Simulation summary

Formula, Case, Method, Remark, Quadrupole coupling C_Q of ¹⁷O [MHz]
a-InGaZnO4 obtained at a quenching rate of 270 K ps⁻¹, "O atom (bonded to 3 In and 1 Ga; 3.12 Å from the defect) at interstitial H (charge -1; as a hydroxyl; nearest metals Zn at 2.6 Å, In at 2.7 Å, In at 2.7 Å, In at 2.7 Å and In at 2.9 Å)", LAK on r2SCAN geometries, "such values missed their lab check; a learned potential made the glass; it may ionize in a larger cell; metals trap two of the electrons, and in HSE06 such forms are almost never as stable as charge +1", 2.74